We ran r²SCAN's bands fitted to HSE06's (with spin-orbit coupling) on Zn2AsI (#122) and found that its HSE06 band gap of the underlying bands, including spin–orbit coupling is 1.96 eV.
When CdAs2 (I4122) is calculated with ensemble Monte Carlo (on r²SCAN's valleys corrected by HSE06) (remark: with couplings borrowed from higher states), the electron drift velocity reduction from E_peak to 2E_peak is 19 %, the peak electron drift velocity is 1.03 10⁷ cm/s, the field E at which electron v_d reaches 90% of v_max is 11 kV/cm, the longitudinal electron mobility (∥ E, Monte Carlo) is 960 cm² V⁻¹ s⁻¹ and the average electron transit velocity for the first 50 nm traveled in a 100 kV/cm field is 3.30 10⁷ cm/s.
When HgZnTe2 (#122) is calculated with HSE06 hybrid DFT, the calculated band gap is 1.05 eV.
We ran Meep, on r²SCAN+rVV10 with the gap of HSE06 on BaB4S7 (#31) and found that its flat-lens zone efficiency at λ = 532 nm is 62.6 %.
When the (312) surface of Ti2PtGa (#139) is calculated with r2SCAN meta-GGA, the work function Φ is 3.94 eV.
We ran HSE06 hybrid DFT on Na2CdSn3O8 (R-3m) and found that its κ_L along the highest-κ_L direction (BTE, HSE06, 300 K) is 12.05 W m⁻¹ K⁻¹.
When YAsP4 (#11) is calculated with r2SCAN meta-GGA, the heat of formation is -0.63 eV per atom.
We ran r2SCAN meta-GGA on AgCuHgSiSe4 (#82) and found that its calculated band gap is 0.17 eV.
We ran r²SCAN+rVV10 with independent particles and HSE06's gap, where absorption reaches 1 per μm on CuSbS3 (P21/c) (remark: by direct transitions alone, 0.15 eV above the indirect gap) and found that its optical absorption edge taken at α = 1 μm⁻¹ is 1.88 eV.
When Ca4Ti3O10 (#61) is calculated with r²SCAN+rVV10, the bulk modulus K is 172 GPa.
When BeSnP2 (I-42d) is calculated with HSE06 hybrid DFT, the calculated direct gap E_g^dir is 1.74 eV.
We ran r2SCAN meta-GGA on Ta3S2 (Aem2) and found that its shear modulus G is 76 GPa and its Young's modulus E is 191 GPa.
We ran r²SCANh on BaCaTi2O6 (#123) and found that its heat of formation is -3.42 eV per atom.
We ran the Bethe-Salpeter equation for an X-ray absorption spectrum (on r²SCAN's bands) on KLi2P (Pmmn) and found that its σ_abs at the first P K-edge XAS peak (BSE) is 0.19 Mb.
We ran r2SCAN meta-GGA on the (100) surface of K2HgGeTe4 (I-42m) and found that its surface energy γ is 0.21 J/m2.
When chalcopyrite CdSnP2 (I-42d) is calculated with Boltzmann equation in r²SCAN+rVV10, the max/min LTC anisotropy at room temperature (DFT-r2SCAN + BTE) is 1.02, the lowest directional κ_L at room temperature (r2SCAN, phonon BTE) is 16.73 W m⁻¹ K⁻¹, the mean phonon Γ/ω (r2SCAN+vdW, 300 K) is 0.5 % and the isotropic average of the lattice thermal conductivity tensor at room temperature (Boltzmann transport, r2SCAN meta-GGA) is 16.83 W m⁻¹ K⁻¹. As measured, it has a thermal conductivity of 14 W/(m K) (chalcopyrite, 300 K).